Calculated properties

We ran PET-MAD (a learned potential) on O/Pd(111) at +6% strain and found that its E_ad of O at 1/4 ML coverage is -2.50 eV, its O adsorption energy (θ = 1/4 → 1/2 ML) is -1.99 eV, its differential O adsorption energy from 1/2 to 1 ML is -0.834 eV and its O–surface stretching frequency at 1/4 ML is 383 cm^-1.
When the O→O hop of Tl across Si⁴⁺ at the (001) Si/SiO2 interface (model A, site 27, θ(Si–O–Si) = 148°, 154°) is calculated with PET-MAD (a learned potential), the energy difference for the hop (final minus initial) is 0.0371 eV and the migration barrier is 0.93 eV.
When a Σ11(332) GB in copper is calculated with LDA (SIESTA, unrelaxed, basis: double-ζ polarised, transmission mesh ang: 130), the area-specific resistance (ASR) is 0.1827 fΩ m².
When an oxygen adlayer on Li(110) is calculated with PET-MAD (a learned potential), the E_ad of O at 1/4 ML coverage is -6.21 eV, the O adsorption energy (θ = 1/4 → 1/2 ML) is -5.81 eV, the differential O adsorption energy from 1/2 to 1 ML is -5.95 eV and the O–surface stretching frequency at 1/4 ML is 298 cm^-1.
When B for Si in plane 2 (site 1, with 1 Hf and 4 Si as neighbours) at a contact of amorphous Hf0.50Si0.50 on Si, sample 3 is calculated with PET-MAD (a learned potential, unrelaxed), the impurity segregation energy from the bulk is -0.487 eV.
We ran PET-MAD (a learned potential) on oxygen adsorbed on Ru(0001) after dosing 300 L O2 at 600 K and found that its E_ads of the last O atoms is -2.10 eV and its integral adsorption energy per O atom is -3.11 eV.
When a Σ3(111) grain boundary in Ir with substitutional Si at the tight site (2-fold supercell) is calculated with r²SCAN (our DFT code, on a learned potential's structure), the area-specific resistance (ASR) is 0.9496 fΩ m².
We ran PET-MAD (a learned potential) on N hopping along Si¹⁺-B(for O)-Si³⁺ at a Si(001)/SiO2 interface, model B (across 31: Si-O-Si 167°) at +8.5% strain and found that its energy difference for the hop (final minus initial) is -0.784 eV and its migration barrier is 2.75 eV.
We ran OrbMol (a learned potential, on PBE0 structures) on the insertion of CHF into the H3C–SiH2CH3 bond and found that its insertion barrier relative to separated reactants is 17.89 kJ/mol, its reaction energy ΔE is -328.01 kJ/mol and its triplet energy of the inserting species relative to its singlet is 65.71 kJ/mol.
We ran r²SCAN (VASP, relaxed) on substitutional Sb on Si site 1 (2 Ge and 2 Si neighbours) in plane 4 of the a-Ti0.50(Si,Ge)0.50/Si0.5Ge0.5 contact (wide sample 3) and found that its impurity segregation energy from the bulk is -0.788 eV, its electron injection barrier shift is -0.274 eV and its dopant-induced volume change is 8.61 Å^3.
We ran the mean of r²SCAN and BEEF-vdW on O/Ni/Cu/Ni(111) at +3.5% strain (remark: may be unconverged) and found that its ΔΦ at 1/4 ML is 0.76 eV.
When a (10-14) grain boundary in Ru, second form, with C in hole 2 is calculated with r²SCAN, the segregation energy per defect is -1.78 eV, the grain boundary excess energy is 0.883 J/m², the excess free volume is 0.339 Å and the area-specific resistance (ASR) is 0.4605 fΩ m².
We ran MP2 (PySCF, basis: jun-cc-pV(Q+d)Z) on the insertion of AlCl into F3Si-NH2 and found that its E_bind of the complex is 14.08 kJ/mol, its insertion barrier relative to separated reactants is 80.53 kJ/mol and its reaction energy ΔE is -77.58 kJ/mol.
We ran HSE06 (VASP, on relaxed structures) on Ge hopping along Si¹⁺-O-Si²⁺ at a Si(110)/SiO2 interface, model A (across 10: Si-O-Si 139°) at +4.2% strain and found that its energy difference for the hop (final minus initial) is 0.382 eV and its migration barrier is 3.44 eV.
We ran PET-MAD (a learned potential) on the C-decorated Σ17(530) boundary in Mo (interstitial position 1) and found that its segregation energy per defect is -1.69 eV, its grain boundary excess energy is 0.846 J/m² and its excess free volume is 0.228 Å.
We ran the mean of r²SCAN and BEEF-vdW on the +1%-strained W(1 ML)/Ru(0001) surface with adsorbed oxygen and found that its E_ad of O at 1/4 ML coverage is -4.26 eV, its ΔΦ at 1/4 ML is -0.12 eV and its swap energy of the two topmost layers of the oxygen-covered surface is 0.41 eV/atom.